DFT results

Hf0.5Zr0.5O2:Lu (Pca2₁, 6.25% cation-site substitution, 1.56% of O sites vacant for charge balance) ((111) film under +2% biaxial strain, one quasirandom Hf15Zr15Lu2O63 supercell, lowest of the unconstrained polarization-reversal paths found, 32 f.u. reversed) was studied in LDA (remark: not checked against measurements), where its polarization reversal barrier equals 19.2 meV per formula unit.
Within r2SCAN+rVV10, polar orthorhombic (Pca21) Hf0.5Zr0.5O2 with Sc on 6.25% of the cation sites and W on 3.12% of the cation sites (unstressed, one Zr15Hf14Sc2WO64 SQS, uniform polarization inversion, polar → tetragonal → reversed polar) (remark: not checked against measurements) is found to have a polarization reversal barrier of 61.8 meV per formula unit, a ΔE(reversed − initial), same dopant site occupancy of -1.0 meV per formula unit and a spontaneous polarisation along c, taken as half the switched charge of 53.6 μC/cm².
wurtzite AlN co-doped with Li (4.17% of cation sites) and Hf (8.33% of cation sites) (zero external stress, single Al42Hf4Li2N48 SQS cell, lowest-lying free (unconstrained) switching path found, 48-f.u. cell) was studied in PBEsol (remark: not checked against measurements), where its polarization reversal barrier equals 70.4 meV per formula unit.
Within r2SCAN, HfO2:Sc (Pca2₁, 6.25% cation-site substitution, 1.56% of O sites vacant for charge balance) ((111) film, +3% biaxial strain, Hf30Sc2O63 SQS cell, homogeneous polarization switching via the tetragonal phase) (remark: not checked against measurements; the tetragonal structure is distorted) is found to have a polarization reversal barrier of 29.3 meV per formula unit, a ΔE(reversed − initial), same dopant site occupancy of 11.0 meV per formula unit and a spontaneous polarisation along c, taken as half the switched charge of 37.4 μC/cm².
polar orthorhombic (Pca21) ZrO2 with Sc on 9.38% of the cation sites and V on 9.38% of the cation sites (zero pressure, single Zr26Sc3V3O64 SQS realization, uniform (no nucleation or domain walls) switching via Pbcm with through-plane O displacement past the cations) was studied in r2SCAN+rVV10 (remark: not checked against measurements), where its polarization reversal barrier equals 102.9 meV per formula unit, its ΔE(reversed − initial), same dopant site occupancy equals 0.7 meV per formula unit and its spontaneous polarisation along c, taken as half the switched charge equals 77.8 μC/cm².
Within LDA, wurtzite AlN co-doped with Mg (8.33% of cation sites) and Ti (8.33% of cation sites) ((0001) film with εxx = εyy = +1% in the film plane, one Al40Mg4Ti4N48 SQS supercell, all dipoles reversed together via the layered hexagonal structure) (remark: not checked against measurements) is found to have a polarization reversal barrier of 213.2 meV per formula unit, a ΔE(reversed − initial), same dopant site occupancy of 5.3 meV per formula unit and a spontaneous polarisation along c, taken as half the switched charge of 123.9 μC/cm².
Hf0.5Zr0.5O2, polar orthorhombic phase (Pca21) ((011) film with εxx = εyy = -2% in the film plane, one Hf16Zr16O64 SQS supercell, homogeneous reversal, former spacer layers carrying the polarization afterwards and former polar layers acting as spacers) was studied in r2SCAN (remark: not checked against measurements), where its polarization reversal barrier equals 52.3 meV per formula unit and its spontaneous polarisation along c, taken as half the switched charge equals 56.0 μC/cm².
wurtzite AlN co-doped with Ca (8.33% of cation sites) and Hf (8.33% of cation sites) ((0001) film with εxx = εyy = -3% in the film plane, one Al40Ca4Hf4N48 SQS supercell, all dipoles reversed together via the layered hexagonal structure) was studied in HSE06 on r2SCAN+rVV10 geometries (remark: not checked against measurements), where its polarization reversal barrier equals 584.9 meV per formula unit.